Calculated properties

Task: estimate the r2SCAN+rVV10 result for Ag3IBr3Cl in C2/m.
Answer: Cl EFG Vzz 39.09 10²¹ V/m², asymmetry parameter of the electric field gradient at the chlorine site 0.04, chlorine-35 nuclear quadrupole resonance (NQR) frequency 38.62 MHz and ³⁵Cl nuclear quadrupole coupling constant 77.23 MHz

Q: What does r²SCAN give for GaBr3Cl6 in R32?
A: The Cl EFG Vzz is -21.21 10²¹ V/m², the asymmetry parameter of the electric field gradient at the chlorine site is 0.92, the chlorine-35 nuclear quadrupole resonance (NQR) frequency is 23.70 MHz and the ³⁵Cl nuclear quadrupole coupling constant is 41.91 MHz.

Task: estimate the r²SCAN result for orthorhombic arsenic pentachloride in Pmmn, #59.
Answer: Cl EFG Vzz 35.84 10²¹ V/m², asymmetry parameter of the electric field gradient at the chlorine site 0.23, chlorine-35 nuclear quadrupole resonance (NQR) frequency 35.72 MHz and ³⁵Cl nuclear quadrupole coupling constant 70.81 MHz

Q: What does r2SCAN+D4 give for tetragonal P4N4Cl8 in I-42m, #121?
A: The Cl EFG Vzz is 28.82 10²¹ V/m², the asymmetry parameter of the electric field gradient at the chlorine site is 0.07, the chlorine-35 nuclear quadrupole resonance (NQR) frequency is 28.49 MHz and the ³⁵Cl nuclear quadrupole coupling constant is 56.94 MHz.

Task: estimate the r²SCAN result for orthorhombic SnBrCl in Pnma, #62.
Answer: Cl EFG Vzz 5.32 10²¹ V/m², asymmetry parameter of the electric field gradient at the chlorine site 0.37, chlorine-35 nuclear quadrupole resonance (NQR) frequency 5.38 MHz and ³⁵Cl nuclear quadrupole coupling constant 10.51 MHz

Q: What does r²SCAN give for SO4Cl2 in C2?
A: The Cl EFG Vzz is 68.09 10²¹ V/m², the asymmetry parameter of the electric field gradient at the chlorine site is 0.04, the chlorine-35 nuclear quadrupole resonance (NQR) frequency is 67.27 MHz and the ³⁵Cl nuclear quadrupole coupling constant is 134.50 MHz.

Q: What does r2SCAN+D4 give for SeOCl2 in Pnma?
A: The Cl EFG Vzz is 28.93 10²¹ V/m², the asymmetry parameter of the electric field gradient at the chlorine site is 0.09, the chlorine-35 nuclear quadrupole resonance (NQR) frequency is 28.61 MHz and the ³⁵Cl nuclear quadrupole coupling constant is 57.14 MHz.

Task: estimate the r²SCAN result for IBr3Cl2 in C2/c.
Answer: Cl EFG Vzz 44.30 10²¹ V/m², asymmetry parameter of the electric field gradient at the chlorine site 0.04, chlorine-35 nuclear quadrupole resonance (NQR) frequency 43.77 MHz and ³⁵Cl nuclear quadrupole coupling constant 87.51 MHz

Q: What does r2SCAN+D4 give for α-zinc chloride?
A: The Cl EFG Vzz is -12.19 10²¹ V/m², the asymmetry parameter of the electric field gradient at the chlorine site is 0.84, the chlorine-35 nuclear quadrupole resonance (NQR) frequency is 13.37 MHz and the ³⁵Cl nuclear quadrupole coupling constant is 24.08 MHz.

Task: estimate the r²SCAN result for tetragonal IBr5Cl4 in I4, #79.
Answer: Cl EFG Vzz 50.28 10²¹ V/m², asymmetry parameter of the electric field gradient at the chlorine site 0.04, chlorine-35 nuclear quadrupole resonance (NQR) frequency 49.67 MHz and ³⁵Cl nuclear quadrupole coupling constant 99.32 MHz

Task: estimate the r2SCAN+rVV10 result for monoclinic Ag4Br5Cl in Cm, #8.
Answer: Cl EFG Vzz 41.96 10²¹ V/m², asymmetry parameter of the electric field gradient at the chlorine site 0.15, chlorine-35 nuclear quadrupole resonance (NQR) frequency 41.60 MHz and ³⁵Cl nuclear quadrupole coupling constant 82.89 MHz

Task: estimate the r2SCAN+D4 result for tetragonal GaPBr4Cl4 in P-4m2, #115.
Answer: Cl EFG Vzz 32.47 10²¹ V/m², asymmetry parameter of the electric field gradient at the chlorine site 0.02, chlorine-35 nuclear quadrupole resonance (NQR) frequency 32.07 MHz and ³⁵Cl nuclear quadrupole coupling constant 64.14 MHz

Q: What does r2SCAN+D4 give for orthorhombic diselenium dichloride in Aea2, #41?
A: The Cl EFG Vzz is 34.34 10²¹ V/m², the asymmetry parameter of the electric field gradient at the chlorine site is 0.07, the chlorine-35 nuclear quadrupole resonance (NQR) frequency is 33.95 MHz and the ³⁵Cl nuclear quadrupole coupling constant is 67.83 MHz.

Task: estimate the r2SCAN+rVV10 result for AgBr5Cl4 in I4/m.
Answer: Cl EFG Vzz 39.29 10²¹ V/m², asymmetry parameter of the electric field gradient at the chlorine site 0.24, chlorine-35 nuclear quadrupole resonance (NQR) frequency 39.19 MHz and ³⁵Cl nuclear quadrupole coupling constant 77.63 MHz

Q: What does r²SCAN give for triclinic gold(I,III) chloride in P-1, #2?
A: The Cl EFG Vzz is 34.59 10²¹ V/m², the asymmetry parameter of the electric field gradient at the chlorine site is 0.06, the chlorine-35 nuclear quadrupole resonance (NQR) frequency is 34.19 MHz and the ³⁵Cl nuclear quadrupole coupling constant is 68.33 MHz.

Task: estimate the r2SCAN+D4 result for NOCl in Pnma.
Answer: Cl EFG Vzz 11.17 10²¹ V/m², asymmetry parameter of the electric field gradient at the chlorine site 0.88, chlorine-35 nuclear quadrupole resonance (NQR) frequency 12.39 MHz and ³⁵Cl nuclear quadrupole coupling constant 22.07 MHz

Q: What does r2SCAN+rVV10 give for monoclinic trisulfur dichloride in C2/c, #15?
A: The Cl EFG Vzz is 37.97 10²¹ V/m², the asymmetry parameter of the electric field gradient at the chlorine site is 0.09, the chlorine-35 nuclear quadrupole resonance (NQR) frequency is 37.56 MHz and the ³⁵Cl nuclear quadrupole coupling constant is 75.02 MHz.